Calculated properties

Q: What does r2SCAN+rVV10 give for the reaction Ru(EtCp)(dmpd) → C14H19Ru* + H* (by C-H scission; Ru(EtCp)(dmpd) = (2,4-dimethylpentadienyl)(ethylcyclopentadienyl)ruthenium) at a full inhibitor layer of butanethiol (bound by BuSH → C4H9S* + ½ H2; 6.1 per nm²), less one molecule per cell, on bare Cu(111) (1.48 nm² cell) (remark: an unconfirmed saddle)?
A: The q$_{Bader}$ of the reacting C atom at the transition state is -0.03 e and the q$_{Bader}$ of the reacting H atom at the transition state is -0.15 e.

Task: estimate the r2SCAN+rVV10 result for the reaction Ru(tmm)(CO)3 → Ru(tmm)(CO)2* + CO* (Ru(tmm)(CO)3 = tricarbonyl(trimethylenemethane)ruthenium) at a full inhibitor layer of CF3C2H4SH (bound by CF3C2H4SH → C3H4SF3* + ½ H2; 5.7 per nm²), less one molecule per cell, on clean Ru(0001) surface (cell footprint 1.57 nm²) (remark: the inhibitors move aside, over an unknown barrier; the reference layer relaxed to a lower form).
Answer: q$_{Bader}$ of the reacting C atom at the transition state 0.69 e

Q: What does r2SCAN+rVV10 give for the reaction HfCpCl3 → C5H4Cl3Hf* + H* (by C-H scission; HfCpCl3 = trichloro(cyclopentadienyl)hafnium) at a full inhibitor layer of aniline (bound by aniline → C6H6N* + ½ H2; 2.7 per nm²) on bare W(110) (1.48 nm² cell)?
A: The q$_{Bader}$ of the reacting C atom at the transition state is -0.33 e and the q$_{Bader}$ of the reacting H atom at the transition state is -0.19 e.